Calculated properties

## Rb2CeCu3F12 (R-3m)
r2SCAN+U results
Cu quadrupolar coupling magnitude: 122 MHz
highest zero-field quadrupole resonance frequency of the Cu nuclei: 61.3 MHz

## Zn2VO3(PO4) (Cm)
r2SCAN meta-GGA results
V quadrupolar coupling magnitude: 10.5 MHz
highest zero-field quadrupole resonance frequency of the V nuclei: 2.21 MHz
electric field gradient (EFG) Vzz at phosphorus nuclei: 3.46 ×10²¹ V/m²
asymmetry parameter η of the P EFG tensor: 0.24

## K2Sc2UTe6 (C2/m)
r2SCAN+rVV10 results
Sc quadrupolar coupling magnitude: 1.84 MHz
highest zero-field quadrupole resonance frequency of the Sc nuclei: 0.394 MHz

## Sc3PdAl3Si2 (P-62m)
r2SCAN meta-GGA results
Al quadrupolar coupling magnitude: 4.93 MHz
highest zero-field quadrupole resonance frequency of the Al nuclei: 1.43 MHz
electric field gradient (EFG) Vzz at silicon nuclei: -2.49 ×10²¹ V/m²
asymmetry parameter η of the Si EFG tensor: 0.00

## Cs2HfBi2 (Ibam)
r2SCAN+rVV10 results
Hf quadrupolar coupling magnitude: 1010 MHz
highest zero-field quadrupole resonance frequency of the Hf nuclei: 216 MHz
electric field gradient (EFG) Vzz at bismuth nuclei: 34.7 ×10²¹ V/m²
asymmetry parameter η of the Bi EFG tensor: 0.15
Bi quadrupolar coupling magnitude: 354 MHz
highest zero-field quadrupole resonance frequency of the Bi nuclei: 59.0 MHz

## KGaBr4 (R3c)
r2SCAN+rVV10 results
Ga quadrupolar coupling magnitude: 5.08 MHz
highest zero-field quadrupole resonance frequency of the Ga nuclei: 2.88 MHz

## CsCrCl3 (C2/c)
r2SCAN+U+rVV10 results
Cr quadrupolar coupling magnitude: 25.0 MHz
highest zero-field quadrupole resonance frequency of the Cr nuclei: 12.8 MHz

## Ca2GaGeN (P2_1/m)
r2SCAN meta-GGA results
Ge quadrupolar coupling magnitude: 7.76 MHz
highest zero-field quadrupole resonance frequency of the Ge nuclei: 1.29 MHz
electric field gradient (EFG) Vzz at nitrogen nuclei: 2.10 ×10²¹ V/m²
asymmetry parameter η of the N EFG tensor: 0.85
N quadrupolar coupling magnitude: 1.04 MHz
highest zero-field quadrupole resonance frequency of the N nuclei: 0.998 MHz

## Rb3Ce3CrSe8 (R-3m)
r2SCAN+rVV10 results
Cr quadrupolar coupling magnitude: 3.43 MHz
highest zero-field quadrupole resonance frequency of the Cr nuclei: 1.71 MHz

## C4H8Cl3MnN (Cmc2_1)
r2SCAN+rVV10 results
Mn quadrupolar coupling magnitude: 8.83 MHz
highest zero-field quadrupole resonance frequency of the Mn nuclei: 2.36 MHz

## BaAg2BiS4 (I-42m)
r2SCAN+rVV10 results
S quadrupolar coupling magnitude: 18.9 MHz
highest zero-field quadrupole resonance frequency of the S nuclei: 9.62 MHz

## KNbS6 (Cc)
r2SCAN meta-GGA results
Nb quadrupolar coupling magnitude: 26.1 MHz
highest zero-field quadrupole resonance frequency of the Nb nuclei: 4.18 MHz

## Ca2Cu2Sn3 (C2/m)
r2SCAN meta-GGA results
Cu quadrupolar coupling magnitude: 5.81 MHz
highest zero-field quadrupole resonance frequency of the Cu nuclei: 2.91 MHz

## C28H18Cl6Cu2N2O16 (P-1)
r2SCAN+rVV10 results
Cu quadrupolar coupling magnitude: 78.4 MHz
highest zero-field quadrupole resonance frequency of the Cu nuclei: 39.6 MHz

## KSbS2 (C2/c)
r2SCAN+rVV10 results
Sb quadrupolar coupling magnitude: 336 MHz
highest zero-field quadrupole resonance frequency of the Sb nuclei: 92.9 MHz
electric field gradient (EFG) Vzz at sulfur nuclei: 12.2 ×10²¹ V/m²
asymmetry parameter η of the S EFG tensor: 0.83
S quadrupolar coupling magnitude: 20.4 MHz
highest zero-field quadrupole resonance frequency of the S nuclei: 11.3 MHz

## Sr2MnAs2 (Ibam)
r2SCAN+rVV10 results
Mn quadrupolar coupling magnitude: 7.82 MHz
highest zero-field quadrupole resonance frequency of the Mn nuclei: 2.22 MHz
electric field gradient (EFG) Vzz at arsenic nuclei: -1.63 ×10²¹ V/m²
asymmetry parameter η of the As EFG tensor: 0.63
As quadrupolar coupling magnitude: 12.2 MHz
highest zero-field quadrupole resonance frequency of the As nuclei: 6.51 MHz